Relaxed structures from a DFT study of Pd at the coincidence interface of Cu(111) with Ta-terminated rock-salt TaN(111)

They can include metastable forms and reference structures, such as a clean host or a free molecule. Learned potentials proposed many of the starting structures, and made any amorphous part.

A periodic cell (Cu90N27PdTa36), relaxed in r2SCAN with the first 31 atoms held:
154
Lattice="8.849 2.1896 0 -6.3207 6.5687 0 -0.1344 -0.0832 24.7872" pbc="T T T"
N 7.215 2.768 20.003
N 2.068 4.055 20.027
N 5.17 4.877 20.002
N -0.067 6.263 20.035
N 3.069 7.155 19.972
N 1.239 1.227 20.11
N 4.241 1.917 20.127
N -2.952 5.534 20.111
N -0.879 3.367 20.163
Ta 1.726 5.855 21.244
Ta 2.958 0.715 21.276
Ta 5.993 1.456 21.348
Ta 3.802 3.659 21.331
Ta 0.859 2.966 21.392
Ta -4.254 4.325 21.374
Ta -1.238 5.134 21.383
Ta -6.3 6.526 21.372
Ta -2.135 2.138 21.494
Cu 2.815 2.217 23.488
Cu 1.881 4.418 23.471
Cu -4.516 6.466 23.514
Cu 0.386 6.465 23.469
Cu 2.893 6.743 23.49
Cu -1.986 6.762 23.5
Cu 0.352 1.827 23.629
Cu 7.64 2.165 23.6
Cu 5.226 2.514 23.591
Cu -0.539 4.129 23.614
Cu -2.955 4.54 23.603
Cu 4.375 4.782 23.573
Cu -2.065 2.259 23.967
Cu 3.163 3.793 0.807
Cu -0.681 5.921 0.816
Cu -5.777 6 0.816
Cu 1.848 5.963 0.797
Cu 1.875 1.556 0.889
Cu 4.345 1.592 0.879
Cu 0.671 3.705 0.905
Cu -3.182 6.001 0.887
Cu 4.4 6.067 0.876
Cu 0.486 8.121 0.893
Cu -0.676 1.538 1.034
Cu -1.901 3.816 1.034
Cu 5.6 3.798 1.015
Cu 0.588 5.235 2.907
Cu 3.111 5.24 2.893
Cu -4.479 5.262 2.946
Cu 1.844 7.424 2.899
Cu 0.612 0.848 2.99
Cu 3.117 0.858 2.992
Cu -0.654 3.049 3.008
Cu 1.88 3.039 2.962
Cu 4.357 3.034 2.985
Cu 6.892 3.027 3.003
Cu -1.944 5.266 2.997
Cu 5.626 5.258 2.998
Cu -0.699 7.407 2.957
Cu -1.948 2.318 5.022
Cu 0.601 2.316 5.039
Cu 5.632 2.301 5.034
Cu 8.174 2.3 5.013
Cu -3.22 4.522 5.033
Cu -0.671 4.519 5.026
Cu 1.853 4.511 4.996
Cu 4.356 4.507 5.013
Cu 0.586 6.685 4.993
Cu 3.102 6.695 4.984
Cu 3.114 2.311 5.075
Cu -4.469 6.696 5.067
Cu -1.947 6.699 5.077
Cu -0.678 1.57 7.042
Cu 5.612 3.775 7.043
Cu 1.846 1.588 7.149
Cu -1.946 3.796 7.05
Cu 0.605 3.793 7.072
Cu 3.091 3.781 7.115
Cu -5.742 5.944 7.1
Cu -3.214 5.966 7.15
Cu -0.667 5.974 7.117
Cu 1.845 5.962 7.085
Cu 4.339 5.972 7.057
Cu 0.586 8.118 7.061
Cu 4.383 1.586 7.155
Cu -0.649 3.04 9.022
Cu 6.862 2.997 9.01
Cu 5.607 5.276 9.024
Cu 0.546 0.786 9.148
Cu 3.123 0.868 9.221
Cu 1.798 3.033 9.245
Cu 4.314 3.1 9.179
Cu -4.465 5.183 9.198
Cu 0.609 5.239 9.201
Cu 3.081 5.245 9.206
Cu -1.879 5.264 9.18
Cu 1.836 7.39 9.196
Cu -0.664 7.454 9.251
Cu -1.97 2.288 10.841
Cu 7.803 2.219 11.232
Cu -0.462 4.267 11.233
Cu 0.415 2.047 11.252
Cu 5.413 2.552 11.282
Cu -2.86 4.513 11.27
Cu 4.461 4.806 11.268
Cu 2.985 2.351 11.35
Cu 1.95 4.49 11.389
Pd -4.449 6.564 11.364
Cu 0.497 6.562 11.399
Cu 2.968 6.729 11.396
Cu -1.864 6.79 11.356
Ta -1.96 2.357 13.312
Ta 0.18 0.17 13.48
Ta 5.99 1.52 13.541
Ta 1.012 3.065 13.526
Ta 3.906 3.703 13.528
Ta -4.1 4.524 13.498
Ta -1.152 5.259 13.516
Ta 3.116 0.879 13.559
Ta 1.8 5.933 13.697
N 5.685 3.34 14.665
N 1.442 7.796 14.726
N -0.348 1.832 14.755
N -2.404 3.964 14.757
N 3.635 5.469 14.778
N -4.496 6.205 14.781
N 2.621 2.492 14.943
N 0.383 4.617 14.905
N -1.62 6.887 14.947
Ta 2.229 4.324 15.978
Ta 0.207 6.472 15.997
Ta 7.24 2.801 16.149
Ta 3.068 7.17 16.139
Ta 1.236 1.192 16.176
Ta 4.468 2.165 16.17
Ta -0.882 3.363 16.206
Ta 5.235 4.924 16.155
Ta -2.964 5.561 16.184
N 3.096 0.865 17.183
N 1.018 3.041 17.265
N -1.117 5.269 17.256
N 3.748 3.793 17.434
N 1.74 5.878 17.49
N -0.282 7.962 17.479
N -0.027 -0.03 17.606
N -4.233 4.334 17.593
N -2.106 2.15 17.679
Ta -0.27 1.843 18.715
Ta 2.554 2.361 18.701
Ta 5.395 3.087 18.7
Ta -2.366 4.008 18.709
Ta 0.348 4.539 18.697
Ta -4.467 6.223 18.668
Ta -1.756 6.801 18.704
Ta 3.377 5.32 18.886
Ta 1.25 7.53 18.909

A periodic cell (Cu90N27PdTa36), relaxed in r2SCAN with the first 31 atoms held:
154
Lattice="8.849 2.1896 0 -6.3207 6.5687 0 -0.1344 -0.0832 24.7872" pbc="T T T"
N 7.215 2.768 20.003
N 2.068 4.055 20.027
N 5.17 4.877 20.002
N -0.067 6.263 20.035
N 3.069 7.155 19.972
N 1.239 1.227 20.11
N 4.241 1.917 20.127
N -2.952 5.534 20.111
N -0.879 3.367 20.163
Ta 1.726 5.855 21.244
Ta 2.958 0.715 21.276
Ta 5.993 1.456 21.348
Ta 3.802 3.659 21.331
Ta 0.859 2.966 21.392
Ta -4.254 4.325 21.374
Ta -1.238 5.134 21.383
Ta -6.3 6.526 21.372
Ta -2.135 2.138 21.494
Cu 2.815 2.217 23.488
Cu 1.881 4.418 23.471
Cu -4.516 6.466 23.514
Cu 0.386 6.465 23.469
Cu 2.893 6.743 23.49
Cu -1.986 6.762 23.5
Cu 0.352 1.827 23.629
Cu 7.64 2.165 23.6
Cu 5.226 2.514 23.591
Cu -0.539 4.129 23.614
Cu -2.955 4.54 23.603
Cu 4.375 4.782 23.573
Cu -2.065 2.259 23.967
Cu 3.17 3.787 0.804
Cu -0.675 5.917 0.818
Cu -5.771 5.995 0.817
Cu 1.855 5.957 0.797
Cu 1.881 1.55 0.888
Cu 4.352 1.588 0.881
Cu 0.678 3.7 0.902
Cu -3.176 5.997 0.888
Cu 4.407 6.063 0.877
Cu 0.492 8.115 0.894
Cu -0.672 1.533 1.033
Cu -1.893 3.813 1.035
Cu 5.607 3.793 1.018
Cu 0.599 5.226 2.906
Cu 3.123 5.23 2.892
Cu -4.468 5.253 2.948
Cu 1.855 7.415 2.898
Cu 0.621 0.839 2.988
Cu 3.128 0.85 2.994
Cu -0.643 3.041 3.006
Cu 1.89 3.03 2.958
Cu 4.368 3.026 2.986
Cu 6.901 3.018 3.005
Cu -1.934 5.26 2.999
Cu 5.638 5.252 3
Cu -0.689 7.399 2.96
Cu -1.932 2.307 5.022
Cu 0.614 2.304 5.036
Cu 5.642 2.288 5.04
Cu 8.187 2.287 5.012
Cu -3.204 4.512 5.04
Cu -0.657 4.509 5.025
Cu 1.867 4.498 4.992
Cu 4.374 4.496 5.014
Cu 0.6 6.674 4.994
Cu 3.116 6.679 4.981
Cu 3.128 2.3 5.074
Cu -4.455 6.684 5.065
Cu -1.934 6.688 5.085
Cu -0.657 1.553 7.042
Cu 5.634 3.761 7.047
Cu 1.867 1.571 7.144
Cu -1.923 3.781 7.055
Cu 0.623 3.78 7.066
Cu 3.114 3.77 7.109
Cu -5.724 5.917 7.087
Cu 1.862 5.945 7.082
Cu -0.648 5.963 7.118
Cu 4.359 5.96 7.061
Cu 0.6 8.107 7.065
Cu 4.392 1.569 7.17
Cu -3.202 5.952 7.161
Cu -0.618 3.019 9.025
Cu 6.89 2.988 9.02
Cu 5.624 5.267 9.022
Cu 0.586 0.728 9.115
Cu 1.841 3.025 9.217
Cu 4.34 3.091 9.178
Cu -4.443 5.177 9.237
Cu 0.632 5.22 9.198
Cu 3.103 5.239 9.203
Cu -1.855 5.252 9.171
Cu 1.846 7.372 9.192
Cu 3.123 0.84 9.261
Cu -0.651 7.448 9.261
Cu -1.973 2.297 10.846
Cu -0.477 4.303 11.224
Pd 0.475 1.975 11.303
Cu 7.75 2.168 11.252
Cu 3.036 2.319 11.342
Cu 5.409 2.569 11.295
Cu -2.872 4.534 11.251
Cu 4.471 4.826 11.28
Cu 1.982 4.485 11.38
Cu -4.35 6.504 11.35
Cu 0.515 6.536 11.397
Cu -1.861 6.781 11.363
Cu 3.016 6.793 11.384
Ta -1.965 2.36 13.321
Ta 0.215 0.145 13.461
Ta 3.095 0.873 13.549
Ta 5.985 1.51 13.544
Ta 1.02 3.084 13.546
Ta 3.907 3.713 13.538
Ta -4.086 4.541 13.483
Ta -1.152 5.265 13.523
Ta 1.822 5.944 13.679
N -0.335 1.828 14.73
N 5.695 3.335 14.658
N 1.443 7.802 14.703
N -2.404 3.966 14.762
N 3.645 5.484 14.772
N -4.496 6.192 14.818
N 2.614 2.492 14.946
N 0.394 4.635 14.917
N -1.624 6.888 14.947
Ta 2.243 4.336 15.993
Ta 0.215 6.486 16.005
Ta 7.257 2.805 16.137
Ta 3.032 7.153 16.14
Ta 1.228 1.196 16.182
Ta 4.461 2.169 16.154
Ta -0.876 3.357 16.198
Ta 5.231 4.914 16.15
Ta -2.945 5.562 16.203
N 3.095 0.87 17.185
N 1.018 3.047 17.265
N -1.101 5.262 17.26
N 3.75 3.786 17.442
N 1.73 5.872 17.504
N -0.288 7.975 17.477
N -0.026 -0.031 17.609
N -4.239 4.335 17.575
N -2.109 2.15 17.677
Ta -0.273 1.842 18.715
Ta 2.551 2.357 18.702
Ta 5.395 3.089 18.704
Ta -2.373 4.01 18.706
Ta 0.349 4.537 18.704
Ta -4.466 6.221 18.666
Ta -1.757 6.799 18.703
Ta 3.379 5.323 18.885
Ta 1.251 7.53 18.905

A periodic cell (Cu90N27PdTa36), relaxed in r2SCAN with the first 31 atoms held:
154
Lattice="8.849 2.1896 0 -6.3207 6.5687 0 -0.1344 -0.0832 24.7872" pbc="T T T"
N 7.215 2.768 20.003
N 2.068 4.055 20.027
N 5.17 4.877 20.002
N -0.067 6.263 20.035
N 3.069 7.155 19.972
N 1.239 1.227 20.11
N 4.241 1.917 20.127
N -2.952 5.534 20.111
N -0.879 3.367 20.163
Ta 1.726 5.855 21.244
Ta 2.958 0.715 21.276
Ta 5.993 1.456 21.348
Ta 3.802 3.659 21.331
Ta 0.859 2.966 21.392
Ta -4.254 4.325 21.374
Ta -1.238 5.134 21.383
Ta -6.3 6.526 21.372
Ta -2.135 2.138 21.494
Cu 2.815 2.217 23.488
Cu 1.881 4.418 23.471
Cu -4.516 6.466 23.514
Cu 0.386 6.465 23.469
Cu 2.893 6.743 23.49
Cu -1.986 6.762 23.5
Cu 0.352 1.827 23.629
Cu 7.64 2.165 23.6
Cu 5.226 2.514 23.591
Cu -0.539 4.129 23.614
Cu -2.955 4.54 23.603
Cu 4.375 4.782 23.573
Cu -2.065 2.259 23.967
Cu 3.158 3.791 0.808
Cu -0.687 5.917 0.814
Cu 1.843 5.959 0.797
Cu 3.068 8.186 0.817
Cu 1.87 1.552 0.889
Cu 4.339 1.59 0.879
Cu 0.666 3.701 0.906
Cu -3.187 5.998 0.889
Cu 4.394 6.064 0.878
Cu 0.48 8.117 0.89
Cu -0.681 1.534 1.034
Cu -1.908 3.813 1.035
Cu 5.594 3.796 1.015
Cu 0.579 5.23 2.906
Cu 3.103 5.236 2.895
Cu -4.488 5.258 2.948
Cu 1.836 7.419 2.897
Cu 0.603 0.844 2.992
Cu 3.108 0.855 2.993
Cu -0.663 3.043 3.007
Cu 1.871 3.034 2.963
Cu 4.348 3.031 2.986
Cu 6.883 3.02 3.002
Cu -1.954 5.262 2.995
Cu 5.617 5.253 3
Cu -0.708 7.402 2.954
Cu -1.96 2.307 5.022
Cu 0.587 2.31 5.04
Cu 5.617 2.293 5.033
Cu 8.164 2.292 5.014
Cu -3.232 4.516 5.033
Cu -0.684 4.511 5.023
Cu 1.841 4.504 4.996
Cu 4.344 4.503 5.017
Cu 0.575 6.679 4.988
Cu 3.09 6.69 4.989
Cu 3.1 2.306 5.078
Cu -4.481 6.691 5.069
Cu -1.959 6.693 5.074
Cu -0.69 1.558 7.045
Cu -1.961 3.779 7.046
Cu 5.594 3.762 7.044
Cu 0.591 3.788 7.07
Cu 3.077 3.775 7.122
Cu -5.752 5.938 7.109
Cu -3.233 5.957 7.146
Cu -0.679 5.965 7.103
Cu 1.831 5.955 7.085
Cu 4.326 5.97 7.065
Cu 0.573 8.112 7.056
Cu 1.824 1.582 7.154
Cu 4.36 1.576 7.157
Cu -0.658 3.026 9.02
Cu 6.845 2.99 9.01
Cu 5.587 5.257 9.023
Cu -1.893 5.238 9.141
Cu 0.535 0.767 9.179
Cu 3.072 0.852 9.226
Cu 1.782 3.032 9.248
Cu 4.292 3.081 9.192
Cu -4.471 5.194 9.238
Cu 0.592 5.232 9.202
Cu 3.07 5.245 9.207
Cu -0.669 7.449 9.212
Cu 1.825 7.381 9.191
Cu -1.968 2.282 10.839
Cu 7.806 2.223 11.232
Cu -0.471 4.248 11.233
Cu -2.921 4.483 11.218
Cu 0.435 2.006 11.276
Cu 5.411 2.588 11.301
Cu 4.439 4.804 11.272
Cu -4.468 6.574 11.34
Cu 2.938 2.337 11.357
Cu 1.958 4.498 11.392
Cu 0.58 6.554 11.391
Pd -1.88 6.765 11.384
Cu 3.031 6.792 11.386
Ta -1.94 2.342 13.31
Ta 0.208 0.167 13.463
Ta 1.016 3.068 13.533
Ta 3.911 3.696 13.534
Ta -4.08 4.549 13.477
Ta -1.135 5.241 13.526
Ta 3.087 0.881 13.566
Ta 6.02 1.524 13.554
Ta 1.83 5.947 13.688
N 5.698 3.347 14.661
N 3.654 5.474 14.741
N 1.467 7.805 14.735
N -0.333 1.826 14.763
N -2.391 3.961 14.754
N -4.501 6.2 14.816
N 0.409 4.623 14.919
N -1.625 6.886 14.927
N 2.619 2.498 14.952
Ta 2.257 4.338 15.995
Ta 0.206 6.482 15.993
Ta 7.241 2.807 16.148
Ta 5.225 4.933 16.144
Ta 3.061 7.137 16.141
Ta 1.247 1.204 16.203
Ta 4.473 2.164 16.154
Ta -0.87 3.362 16.211
Ta -2.953 5.551 16.192
N 3.112 0.863 17.186
N 1.025 3.055 17.272
N -1.107 5.269 17.256
N 3.759 3.782 17.445
N 1.731 5.874 17.5
N -0.285 7.965 17.478
N -0.027 -0.038 17.591
N -4.229 4.335 17.599
N -2.114 2.155 17.673
Ta -0.274 1.836 18.711
Ta 2.551 2.354 18.703
Ta 5.402 3.083 18.705
Ta -2.367 4.009 18.709
Ta 0.349 4.54 18.703
Ta -4.469 6.225 18.665
Ta -1.752 6.799 18.707
Ta 3.379 5.322 18.889
Ta 1.253 7.527 18.901

A periodic cell (Cu90N27PdTa36), relaxed in r2SCAN with the first 31 atoms held:
154
Lattice="8.849 2.1896 0 -6.3207 6.5687 0 -0.1344 -0.0832 24.7872" pbc="T T T"
N 7.215 2.768 20.003
N 2.068 4.055 20.027
N 5.17 4.877 20.002
N -0.067 6.263 20.035
N 3.069 7.155 19.972
N 1.239 1.227 20.11
N 4.241 1.917 20.127
N -2.952 5.534 20.111
N -0.879 3.367 20.163
Ta 1.726 5.855 21.244
Ta 2.958 0.715 21.276
Ta 5.993 1.456 21.348
Ta 3.802 3.659 21.331
Ta 0.859 2.966 21.392
Ta -4.254 4.325 21.374
Ta -1.238 5.134 21.383
Ta -6.3 6.526 21.372
Ta -2.135 2.138 21.494
Cu 2.815 2.217 23.488
Cu 1.881 4.418 23.471
Cu -4.516 6.466 23.514
Cu 0.386 6.465 23.469
Cu 2.893 6.743 23.49
Cu -1.986 6.762 23.5
Cu 0.352 1.827 23.629
Cu 7.64 2.165 23.6
Cu 5.226 2.514 23.591
Cu -0.539 4.129 23.614
Cu -2.955 4.54 23.603
Cu 4.375 4.782 23.573
Cu -2.065 2.259 23.967
Cu 3.161 3.787 0.806
Cu -0.685 5.915 0.815
Cu 1.846 5.956 0.798
Cu 3.07 8.182 0.818
Cu 1.872 1.548 0.889
Cu 4.342 1.586 0.879
Cu 0.669 3.698 0.904
Cu -3.185 5.994 0.889
Cu 4.397 6.061 0.879
Cu 0.483 8.114 0.891
Cu -0.679 1.531 1.034
Cu -1.904 3.811 1.035
Cu 5.598 3.792 1.015
Cu 0.583 5.225 2.905
Cu 3.107 5.231 2.895
Cu -4.484 5.251 2.95
Cu 1.84 7.413 2.899
Cu 0.606 0.837 2.992
Cu 3.112 0.848 2.993
Cu -0.658 3.038 3.007
Cu 1.875 3.028 2.96
Cu 4.352 3.024 2.984
Cu 6.888 3.015 3.003
Cu 5.623 5.247 3
Cu -1.95 5.256 2.997
Cu -0.704 7.396 2.956
Cu -1.95 2.301 5.023
Cu 0.595 2.301 5.038
Cu 5.623 2.285 5.033
Cu 8.169 2.284 5.016
Cu -3.226 4.506 5.036
Cu -0.678 4.504 5.024
Cu 1.846 4.497 4.992
Cu 4.352 4.494 5.015
Cu 0.58 6.67 4.992
Cu 3.097 6.681 4.989
Cu 3.106 2.297 5.074
Cu -4.476 6.681 5.072
Cu -1.955 6.684 5.075
Cu -0.675 1.548 7.048
Cu -1.951 3.773 7.05
Cu 5.61 3.756 7.042
Cu 0.596 3.779 7.064
Cu 3.085 3.768 7.108
Cu -5.746 5.928 7.113
Cu 1.84 5.945 7.085
Cu -0.674 5.958 7.11
Cu 4.333 5.958 7.066
Cu 0.577 8.101 7.061
Cu 1.838 1.566 7.153
Cu 4.37 1.563 7.152
Cu -3.223 5.942 7.15
Cu -0.648 3.015 9.021
Cu 6.866 2.979 9.012
Cu 5.6 5.255 9.027
Cu 0.559 0.756 9.188
Cu 3.104 0.818 9.229
Cu 1.785 3.03 9.208
Cu 4.319 3.078 9.154
Cu -4.465 5.178 9.241
Cu -1.878 5.236 9.166
Cu 0.6 5.226 9.198
Cu 3.081 5.231 9.212
Cu -0.679 7.434 9.244
Cu 1.827 7.369 9.191
Cu -1.963 2.284 10.842
Cu 7.829 2.205 11.231
Cu 5.474 2.538 11.248
Cu -0.476 4.249 11.232
Cu -2.893 4.518 11.244
Cu 0.413 1.987 11.286
Cu 4.46 4.798 11.279
Cu -4.43 6.534 11.348
Pd 2.976 2.338 11.388
Cu 1.923 4.572 11.387
Cu 0.496 6.577 11.389
Cu -1.879 6.739 11.358
Cu 3.02 6.792 11.39
Ta -1.936 2.364 13.313
Ta 0.212 0.17 13.469
Ta 5.986 1.517 13.531
Ta 1.008 3.08 13.538
Ta -4.085 4.545 13.483
Ta -1.144 5.258 13.517
Ta 3.095 0.854 13.571
Ta 3.923 3.725 13.556
Ta 1.813 5.958 13.687
N 5.705 3.344 14.656
N 1.439 7.811 14.702
N -0.337 1.834 14.759
N -2.4 3.969 14.766
N 3.645 5.492 14.769
N -4.499 6.187 14.827
N 2.614 2.483 14.933
N 0.397 4.634 14.92
N -1.615 6.887 14.948
Ta 2.249 4.324 15.983
Ta 0.219 6.488 16.008
Ta 7.244 2.796 16.139
Ta 3.034 7.152 16.14
Ta 1.237 1.2 16.192
Ta 4.464 2.173 16.152
Ta -0.877 3.368 16.212
Ta 5.229 4.921 16.151
Ta -2.943 5.562 16.211
N 3.103 0.873 17.188
N 1.021 3.05 17.268
N -1.101 5.271 17.265
N 3.751 3.784 17.445
N 1.733 5.868 17.502
N -0.293 7.971 17.481
N -0.028 -0.031 17.605
N -4.24 4.335 17.579
N -2.11 2.147 17.672
Ta -0.273 1.839 18.712
Ta 2.55 2.358 18.705
Ta 5.397 3.087 18.705
Ta -2.373 4.006 18.705
Ta 0.35 4.538 18.705
Ta -4.47 6.221 18.665
Ta -1.758 6.799 18.708
Ta 3.378 5.323 18.885
Ta 1.251 7.531 18.905

A periodic cell (Cu90N27PdTa36), relaxed in r2SCAN with the first 31 atoms held:
154
Lattice="8.849 2.1896 0 -6.3207 6.5687 0 -0.1344 -0.0832 24.7872" pbc="T T T"
N 7.215 2.768 20.003
N 2.068 4.055 20.027
N 5.17 4.877 20.002
N -0.067 6.263 20.035
N 3.069 7.155 19.972
N 1.239 1.227 20.11
N 4.241 1.917 20.127
N -2.952 5.534 20.111
N -0.879 3.367 20.163
Ta 1.726 5.855 21.244
Ta 2.958 0.715 21.276
Ta 5.993 1.456 21.348
Ta 3.802 3.659 21.331
Ta 0.859 2.966 21.392
Ta -4.254 4.325 21.374
Ta -1.238 5.134 21.383
Ta -6.3 6.526 21.372
Ta -2.135 2.138 21.494
Cu 2.815 2.217 23.488
Cu 1.881 4.418 23.471
Cu -4.516 6.466 23.514
Cu 0.386 6.465 23.469
Cu 2.893 6.743 23.49
Cu -1.986 6.762 23.5
Cu 0.352 1.827 23.629
Cu 7.64 2.165 23.6
Cu 5.226 2.514 23.591
Cu -0.539 4.129 23.614
Cu -2.955 4.54 23.603
Cu 4.375 4.782 23.573
Cu -2.065 2.259 23.967
Cu 3.16 3.799 0.809
Cu -0.683 5.927 0.816
Cu -5.779 6.006 0.815
Cu 1.847 5.969 0.797
Cu 1.872 1.562 0.89
Cu 4.342 1.598 0.88
Cu 0.669 3.711 0.906
Cu -3.183 6.007 0.887
Cu 4.399 6.074 0.874
Cu 0.482 8.127 0.892
Cu -0.678 1.544 1.036
Cu -1.902 3.821 1.033
Cu 5.596 3.804 1.016
Cu 0.586 5.246 2.905
Cu -4.482 5.273 2.944
Cu 3.109 5.252 2.893
Cu 1.842 7.436 2.897
Cu 0.608 0.859 2.992
Cu 3.113 0.87 2.994
Cu 1.876 3.049 2.964
Cu 4.352 3.044 2.987
Cu 6.886 3.036 3.004
Cu -0.656 3.058 3.009
Cu -1.947 5.276 2.993
Cu 5.623 5.269 2.998
Cu -0.703 7.418 2.956
Cu -1.953 2.33 5.021
Cu 0.597 2.329 5.045
Cu 5.623 2.315 5.039
Cu 8.17 2.316 5.013
Cu -3.223 4.537 5.031
Cu -0.674 4.532 5.021
Cu 1.848 4.525 4.995
Cu 4.351 4.523 5.014
Cu 0.585 6.703 4.986
Cu 3.099 6.712 4.984
Cu 3.107 2.326 5.083
Cu -4.473 6.712 5.068
Cu -1.952 6.715 5.072
Cu -0.682 1.587 7.048
Cu -1.95 3.809 7.045
Cu 5.601 3.794 7.048
Cu 0.599 3.81 7.073
Cu 3.083 3.8 7.12
Cu -5.748 5.965 7.102
Cu -3.222 5.986 7.142
Cu -0.66 5.998 7.092
Cu 1.843 5.981 7.08
Cu 4.335 5.995 7.059
Cu 0.581 8.141 7.057
Cu 1.84 1.602 7.165
Cu 4.372 1.598 7.167
Cu 6.851 3.019 9.008
Cu -0.656 3.058 9.029
Cu 5.598 5.301 9.027
Cu -1.856 5.303 9.112
Cu 0.537 0.797 9.172
Cu 4.297 3.113 9.182
Cu -4.477 5.236 9.212
Cu 0.609 5.256 9.199
Cu 3.081 5.279 9.2
Cu 1.825 7.409 9.186
Cu -0.666 7.479 9.248
Cu 3.101 0.871 9.257
Cu 1.786 3.053 9.255
Cu -1.967 2.288 10.847
Cu 7.776 2.226 11.234
Cu 0.425 1.989 11.282
Cu 5.396 2.578 11.292
Cu -0.39 4.234 11.254
Pd -2.883 4.582 11.295
Cu 4.417 4.782 11.257
Cu -4.459 6.632 11.327
Cu 2.944 2.344 11.355
Cu 1.98 4.528 11.387
Cu 0.506 6.566 11.39
Cu 3.017 6.827 11.378
Cu -1.87 6.888 11.361
Ta -1.955 2.326 13.323
Ta 0.193 0.158 13.461
Ta 3.095 0.864 13.543
Ta 5.995 1.52 13.54
Ta 1.021 3.061 13.529
Ta 3.898 3.689 13.53
Ta -4.122 4.522 13.507
Ta -1.136 5.274 13.517
Ta 1.807 5.944 13.68
N -0.338 1.825 14.747
N 5.678 3.334 14.675
N -2.399 3.967 14.728
N 1.442 7.799 14.725
N 3.63 5.455 14.785
N -4.504 6.197 14.805
N 2.625 2.487 14.944
N 0.389 4.617 14.896
N -1.623 6.888 14.941
Ta 2.225 4.324 15.983
Ta 0.216 6.466 15.999
Ta 5.248 4.938 16.149
Ta 3.051 7.156 16.146
Ta 1.232 1.193 16.182
Ta 4.468 2.157 16.169
Ta 7.246 2.804 16.151
Ta -0.886 3.362 16.189
Ta -2.954 5.55 16.185
N 3.095 0.858 17.18
N 1.01 3.045 17.265
N -1.111 5.263 17.253
N 3.758 3.796 17.427
N 1.736 5.87 17.499
N -0.278 7.959 17.475
N -0.025 -0.032 17.604
N -4.234 4.337 17.591
N -2.107 2.152 17.683
Ta -0.268 1.841 18.715
Ta 2.555 2.361 18.697
Ta 5.396 3.081 18.697
Ta -2.368 4.009 18.71
Ta 0.348 4.538 18.701
Ta -4.465 6.225 18.668
Ta -1.755 6.801 18.701
Ta 3.379 5.319 18.884
Ta 1.251 7.53 18.906
